Simulation summary

We ran r2SCAN+rVV10 on polar o-ZrO2 with 6.25% of the cations replaced by Si (stress-free, single Zr30Si2O64 special quasirandom structure, lowest-barrier path found without constraints for polarization reversal in 32 formula units) (remark: not checked against measurements; the path passes a structure below both polar states) and found that its polarization reversal barrier is 4.4 meV per formula unit.

We ran DFT (PBEsol) on Mn at the Σ7 (321)[-111] symmetric tilt grain boundary in fcc Rh (1.23 solute atoms per nm²) (remark: the same calculation in r2SCAN missed its lab check) and found that its segregation energy at the most stable site, relative to the most stable site in bulk Rh (negative = bound) is 0.00 eV.

When a Xe atom (no bond to the surface) of reacted XeF2 (split into Xe (with no bond to the surface) and 2 × F (on Mo)) on Mo(110), with half a layer of O in threefold hollows (2×1) (coverage 0.89 per nm²) is calculated with r2SCAN on r2SCAN+rVV10 geometries (remark: other products may be lower), the ground-state QTAIM charge of Xe is 0.03 e, the Q_Bader of Xe (final state, incl. core-hole charge) is 0.91 e and the Bader electron gain ΔN of the adsorbate in response to core ionization (overestimates the transferred charge) is 0.20.

When the W/N/W sandwich with bcc (001) leads and an N coverage of 8.3 atoms/nm² (stack order bottom → top, close-packed rows ∥) is calculated with RPBE (remark: the same calculation in r2SCAN missed its lab check; an idealized interface), the W_sep at the weakest cut is 3.99 J/m².

When a Ga atom (bonded to 4 O; 2.92 Å from the defect) at interstitial H (charge +1; as a hydroxyl; nearest metals In at 2.5 Å, In at 2.7 Å, Ga at 2.7 Å, Ga at 2.9 Å and In at 3.1 Å) in InGaZnO4 (amorphous) is calculated with HSE06 on r2SCAN geometries (remark: such values missed their lab check; a learned potential made the glass), the ⁷¹Ga quadrupolar coupling constant C_Q is 16.1 MHz.

We ran r2SCAN on HSE06 geometries on the O-vacancy pair (O_N–V_N) in w-AlN (charge +1, spin 1/2, about Cs symmetry, nucleus: N with 4 Al at 1.87 to 1.90 Å, 3.68 Å from the atom with the most spin, mean of 2 alike) and found that its C_Q(¹⁴N) is 0.24 MHz and its Voronoi spin population of the atom is 0.025 electrons.

We ran harmonic transition-state theory on r2SCAN+rVV10//rev-vdW-DF2 on the reaction SiHCl3* → SiCl3* + H* on Si/Ti-terminated C54-TiSi2(131) (axes a < b < c) (remark: the same calculation in rev-vdW-DF2 missed its lab check on barriers; further bonds break past the saddle) and found that its log₁₀ of the forward rate constant k_f (s⁻¹) at 200 °C is 11.1, its log₁₀ of the forward rate constant k_f (s⁻¹) at 300 °C is 11.5, its log₁₀ of the forward rate constant k_f (s⁻¹) at 400 °C is 11.8, its log10 k_b (s⁻¹ per site, unit coverages) at 300 °C is 0.7 and its log10 γ at 300 °C, γ = reaction probability per gas-surface collision is 0.0.

We ran optB88-vdW//rev-vdW-DF2 on AlH3(N(CH3)3) adsorbed on Al/Ni-terminated NiAl(110) precovered with 2.4 acac per nm² (1.64 nm² cell, acac: acetylacetonate) (remark: the same calculation in rev-vdW-DF2 missed its lab check on clean surfaces) and found that its binding energy to the surface (negative if bound) is -1.78 eV.

When the gas-phase reaction cyclo[CH(SiI3)CHCHCHCH] → cyclo[CHCHCHCHCHI] + SiI2 is calculated with transition-state theory on r2SCAN-D4//PBE0-D3(BJ) with Lindemann falloff (remark: the same calculation in ωB97M-V missed its lab check on main-group rates; the saddle lies below the separated products), the lg(k/s⁻¹) at 300 °C in 100 Pa of N2 is -7.9.

We ran HSE06 on r2SCAN+rVV10 geometries on antipolar orthorhombic (Pbca) Hf0.5Zr0.5O2 with Gd on 6.25% of the cation sites, Ge on 3.12% of the cation sites and compensating vacancies on 1.56% of the O sites (stress-free, one quasi-random Zr15Hf14Gd2GeO63 cell) (remark: not checked against measurements) and found that its total energy difference with respect to the polar Pca2_1 polymorph is -1.5 meV per formula unit.

When gaseous SeH(NHMe) (name: hydrido(methylamido)selenium) is calculated with ωB97M-V//ωB97X-D3(BJ), the proportion of Se 4p character in the vertically ionised molecular orbital is 89 %, the proportion of N 2p character in the vertically ionised molecular orbital is 6 % and the √⟨r²⟩ of the orbital emptied upon vertical ionization is 1.5 Å.

When HfNi2Sb [P63/mmc] (r2SCAN-optimized geometry) is calculated with DFT (PBEsol), the a-axis ρ₀λ figure of merit in the constant-mean-free-path approximation is 11.9 ×10⁻¹⁶ Ω m², the ρ₀λ product along c (constant mean free path approximation) is 32.7 ×10⁻¹⁶ Ω m² and the resistivity times electron mean free path (same λ for all states, from the directional mean of the conductivity) is 15.1 ×10⁻¹⁶ Ω m².

When SiClF2 on Si-terminated NiSi2(111) is calculated with r2SCAN+rVV10//rev-vdW-DF2 (remark: the same calculation in rev-vdW-DF2 missed its lab check), the E_f (vs. HF(g), SiH4(g), HCl(g), H2(g)) is -4.31 eV.

When a hydroxyl's O at interstitial H (charge +1) in amorphous In-Ga-Zn oxide (In:Ga:Zn = 2:1:2) is calculated with LAK with a full core hole on r2SCAN geometries (remark: such values missed their lab check; a learned potential made the glass; some sites aren't minima in HSE06; some sites include a lasting rearrangement of the glass), the normalized first moment of the O K-edge absorption spectrum over 528–548 eV (1 eV broadening, calibrated to the measured ZnO peak, 14-site average) is 539.37 eV, the min E_centroid across 14 sites for O K-edge XAS (528–548 eV, 1 eV broadening, calibrated on the measured ZnO peak) is 538.95 eV, the O K-edge absorption centroid (528–548 eV, 1 eV broadening, calibrated to the measured ZnO peak, maximum over 14 sites) is 539.89 eV, the O K-edge NEXAFS centroid variability between sites (1 SD, n = 14) is 0.31 eV, the centroid of the O K-edge X-ray absorption spectrum from 528 to 548 eV, broadened by 1 eV, aligned to the experimental peak of ZnO and averaged over the 3 O sites coordinated by 2 In and 1 Zn is 539.44 eV and the centroid of the O K-edge X-ray absorption spectrum from 528 to 548 eV, broadened by 1 eV, aligned to the experimental peak of ZnO and averaged over the 3 O sites coordinated by 1 In and 1 Zn is 539.43 eV.

When Y substituting for Si in α-quartz SiO2 [P3221] (charge +1, spin 1, about C1 symmetry, nucleus: O with 1 Si at 1.59 Å and 1 Y at 2.06 Å, 2.59 Å from the atom with the most spin) is calculated with HSE06 hybrid DFT (remark: a lower, rearranged state exists), the smallest-magnitude principal value of the ¹⁷O hyperfine tensor is -14.1 MHz, the ¹⁷O principal hyperfine coupling constant (middle by magnitude) is -14.9 MHz, the ¹⁷O HFC principal value A_ii (greatest in magnitude) is -27.0 MHz and the core-polarisation term of the isotropic ¹⁷O HFCC is 3.27 MHz.

When surface decomposition of CHNH* to HCN* + H* on the Si termination of CoSi2(111) is calculated with rev-vdW-DF2 (remark: this method missed its lab check), the barrier height from the adsorbed reactant to the transition state is 1.38 eV.

When splitting of adsorbed cyclo[CH(SiCl3)CHCHCHCH] into adsorbed Cp and adsorbed SiCl3 on the Si-terminated (110) facet of Mo3Si is calculated with harmonic transition-state theory on r2SCAN+rVV10//rev-vdW-DF2 (remark: the same calculation in rev-vdW-DF2 missed its lab check on barriers), the log₁₀ of the forward rate constant k_f (s⁻¹) at 200 °C is 6.7, the log₁₀ of the forward rate constant k_f (s⁻¹) at 300 °C is 7.8, the log₁₀ of the forward rate constant k_f (s⁻¹) at 400 °C is 8.6, the log10 k_b (s⁻¹ per site, unit coverages) at 300 °C is -2.5 and the log10 γ at 300 °C, γ = reaction probability per gas-surface collision is -3.7.

When Si on S's site in free-standing monolayer 2H-MoS2 is calculated with r2SCAN+rVV10 (remark: such values missed their lab check), the trap level E_t − E_v (+1/+2) is -0.65 eV, the trap depth E_c − E_t (+1/+2) is 2.42 eV, the vacuum-referenced (+2/+1) charge transition level is -6.81 eV, the trap level E_t − E_v (0/+1) is -0.34 eV, the trap depth E_c − E_t (0/+1) is 2.11 eV and the vacuum-referenced (+1/0) charge transition level is -6.50 eV.

We ran rev-vdW-DF2 on the reaction Al(CH3)2Cl* + TiBr4* → Al(CH3)2BrCl* + TiBr3* on Al-terminated γ-TiAl(110) (remark: this method puts whole depositions too far uphill) and found that its reaction energy for separately adsorbed reactants and products is 0.37 eV.

When thermal ALD of Ir on Ir(211) from IrF6, then Si2H6 (doses: 10 Pa for 2 s then 100 Pa for 10 s, with 5 s purges) is calculated with a mean-field microkinetic model on r2SCAN+rVV10//rev-vdW-DF2 (worse than guessing on published processes) (remark: this model missed its lab check; every site acts as a step edge in the model; some by-products' volatility is assumed; self-limited growth), the net GPC (Ir, 100 °C) is 3.9 atoms/nm², the net GPC (Ir, 200 °C) is 3.8 atoms/nm² and the net GPC (Ir, 300 °C) is 9.4 atoms/nm².

We ran RPBE + dilute-defect thermodynamics on the Pt self-interstitial in Al2Pt [Fm-3m] (remark: not checked against measurements) and found that its effective energy of formation of the defect at low temperature, stoichiometric crystal is 0.60 eV.

We ran ωB97M-V/SMD//B3LYP-D4 on the oxidation of the Si-Si bond in the silicon cluster model SiH2(OH)-SiH2F by H2O2 in aqueous solution (stepwise oxidative pathway, 1 M etchant, 3 added explicit waters) (remark: this method missed its lab check) and found that its E_elec(RC) rel. to isolated reactants is -41.8 kJ/mol, its TS1 electronic energy relative to infinitely separated reactants (Si-O bond forming, H transferring) is -23.4 kJ/mol, its electronic energy of the intermediate relative to the separated reactants (with the bond whole) is -25.0 kJ/mol, its electronic energy of the second transition state relative to the separated reactants (Si-O forms, Si-Si breaks, O-O breaks and 2 H transfers) is 12.0 kJ/mol and its electronic energy of the post-reaction complex with respect to the separated reactants is -613.9 kJ/mol.

When the loss of one H atom from adsorbed CH3N(CH2)CH3 to the Al/Rh-terminated RhAl(110) surface, leaving CH3N(CH)CH3* and H* is calculated with RPBE//rev-vdW-DF2 (remark: not checked against measurements), the reaction energy for separately adsorbed reactants and products is -0.10 eV.

We ran r2SCAN+rVV10 on the reaction O-H* + HfCl4 → O-HfCl3* + HCl at a full inhibitor layer of acetylacetone (enol) (bound by Hacac + OH* → C5H7O2* + H2O; 2.0 per nm²) on amorphous TiO2 film surface with an areal OH density of 4.1/nm² (slab cell with a surface area of 1.46 nm²) (remark: one patch of a glass that a learned potential made) and found that its reacting H-Cl distance at the transition state is 1.72 Å, its transition-state Hf-O distance of the reacting pairs, shorter of the two is 2.21 Å, its d_long(Hf-O) of the reacting pairs at the TS is 3.46 Å, its reacting O-H distance at the transition state is 1.08 Å and its reacting Hf-Cl distance at the transition state is 3.33 Å.

We ran transition-state theory on optB88-vdW//r2SCAN+rVV10 on the reaction O-[C6H11]* + Ru(EtCp)2 → O-Ru(EtCp)* + [C6H11]EtCp* (Ru(EtCp)2 = bis(ethylcyclopentadienyl)ruthenium) at a full inhibitor layer of 3-hexyne (bound by hexyne + H* → C6H11*; 3.0 per nm²) on hydroxylated m-ZrO2(-111) surface (4.5 bridging OH/nm²) (lateral cell area 1.33 nm², under 10 Pa of gas) (remark: not checked against measurements; from a constrained structure, not a true saddle; the final products' energy is unknown; with estimated vibrations) and found that its common logarithm of the net per-site reaction rate in s⁻¹ at 150 °C, competition from other reactions ignored is -86.2, its common logarithm of the net per-site reaction rate in s⁻¹ at 250 °C, competition from other reactions ignored is -70.1 and its common logarithm of the net per-site reaction rate in s⁻¹ at 350 °C, competition from other reactions ignored is -59.1.

We ran r2SCAN meta-GGA on a Zn atom (bonded to 4 O; 2.74 Å from the defect) at an O vacancy (charge 0; the missing O was bonded to 1 Ga and 3 Zn; nearest metals Ga at 1.6 Å, Zn at 1.8 Å, Zn at 2.5 Å, Zn at 2.7 Å and Ga at 3.6 Å) in amorphous Ga-Zn oxide (Ga:Zn = 1:1) (remark: not checked against measurements; a learned potential made the glass; with the core hole its sign may differ) and found that its initial-state zinc 1s core-electron binding energy minus its mean value in the film without defects is 0.24 eV and its initial-state ΔBE(Zn 1s) vs. the same atom without the defect is 0.16 eV.

When PbZrO3 crystallized in a perovskite lattice (sp. gr. R3c, zero-stress lattice held fixed, one domain at 0 K, pseudocubic a, b, c from shortest to longest) is calculated with DFT-LDA (remark: not checked against measurements; the cell is polar, so this may be a frozen ferroelectric's response), the ε_r along c between E = −1 and +1 MV/cm is 69.0, the ΔP_c at 1 MV/cm (E ∥ c, stiffer sense) is 5.19 μC cm⁻², the U_stored (1 MV/cm, E ∥ c, stiffer polarity) is 2.50 J/cm³, the field-induced polarisation along c at 1 MV/cm, softer sense is 6.86 μC cm⁻² and the stored energy density W at E = 1 MV/cm (E ∥ c, softer sense) is 3.61 J/cm³.

We ran DFT (PBEsol) on AlRu [Pm-3m] (under equibiaxial tensile strain in the (111) plane, relaxed along the normal) and found that its average in-plane true stress at 0.8% biaxial strain is 3.47 GPa, its average in-plane true stress at 2% biaxial strain is 8.34 GPa, its average in-plane true stress at 4% biaxial strain is 15.5 GPa, its average in-plane true stress at 6% biaxial strain is 21.5 GPa and its average in-plane true stress at 8% biaxial strain is 26.3 GPa.

We ran BEEF-vdW on rev-vdW-DF2 geometries on an ordered monolayer of the sulfonic acid C18H38O3S (R-SO3H → RSO3* + ½ H2, R = octadecyl) on clean copper (111) surface (remark: this kind of calculation missed its lab check) and found that its surface coverage that minimizes the energy per molecule (out of 3.64, 4.55 and 5.21) is 4.55 molecules/nm².

When an isolated pair of neutral K and Bi atoms (lowest electronic state found, spin-unrestricted) is calculated with scalar-relativistic r2SCAN, the ⟨S²⟩ at 1.3 Å is 0.00, the ⟨S²⟩ at 1.4 Å is 0.00, the ⟨S²⟩ at 1.5 Å is 0.00, the ⟨S²⟩ at 1.6 Å is 0.00, the ⟨S²⟩ at 1.8 Å is 0.00 and the ⟨S²⟩ at 2 Å is 0.00.

When a single Mo adatom on suspended single-layer 1H-MoS2 containing one S vacancy in its upper face, at 6% biaxial tension (relaxed adsorption geometry, approach from above) is calculated with r2SCAN+rVV10, the Bader charge on the Mo atom is 0.52 e, the Hirshfeld spin moment of Mo is 2.44 μB, the total magnetisation is 2 μB and the minimum Mo-Mo distance is 2.56 Å.

When a C atom (bonded to 3 H and N; one of 4 alike) of intact adsorbed Hf(NEtMe)4 on bare monoclinic HfO2(-111) (coverage 0.76 per nm²) is calculated with r2SCAN ΔSCF on r2SCAN+rVV10 geometries (remark: not checked against measurements), the E_B(C 1s) − E_B(C 1s of C bonded to 3 H and one N in gaseous TEMAH) is -0.67 eV, the initial-state contribution to the C 1s core-level shift relative to C bonded to 3 H and N in gas-phase Hf(NEtMe)4 is 0.48 eV and the screening contribution to the C 1s binding energy shift with respect to C bound to 3 H and N in gaseous TEMAH is -1.15 eV.